1. Br in place of one W atom in the top plane of the W(110) surface, Br relaxes off the site: RPBE on rescaled rev-vdW-DF2 geometries (remark: the same calculation in rev-vdW-DF2 missed its lab check on pure metals) substitution energy of Br for W (Br referenced to gas-phase HBr minus ½ H2, W to solid W) -0.40 eV, energy change on moving the impurity to this site from an equivalent site 4.4 Å below the surface -5.91 eV
2. amorphous In-Ga-Zn oxide (In:Ga:Zn = 1:2:1), In atom (bonded to 5 O; 3.47 Å from the defect) at interstitial H (charge +1; as a hydroxyl; nearest metals In at 2.7 Å, Ga at 2.9 Å, In at 2.9 Å, Ga at 3.2 Å and Ga at 3.3 Å): r2SCAN (remark: not checked against measurements; a learned potential made the glass; includes a lasting rearrangement of the glass; without the cell's charged background, about 0.2 eV higher per unit of positive charge; with the core hole its sign may differ) In 1s binding energy shift without final-state effects, relative to the In average in the defect-free film -0.26 eV, initial-state In 1s core-level shift (CLS) from the same atom's binding energy in the pristine structure -0.08 eV
3. RuO3(ads) → RuO2(ads) + O(ads) on Ru(0001) at a N precoverage of 5.9 nm⁻², in-plane cell area 1.02 nm²: harmonic transition-state theory on rev-vdW-DF2 (remark: this method missed its lab check on clean surfaces' barriers; any barrier to entering the layer is left out) log10 of the reactive sticking coefficient at 300 °C, neglecting site blocking by the layer 0.0
4. pristine monoclinic HfO2(-111), C atom (bonded to 3 C and Ru; one of 2 alike) of intact adsorbed Ru(EtCp)2, coverage 0.76 × 10¹⁴ cm⁻²: HSE06 ΔSCF on r2SCAN+rVV10 geometries (remark: not checked against measurements) core-level C 1s binding-energy shift (relative to C bonded to 3 C and Ru in gaseous Ru(EtCp)2) 0.18 eV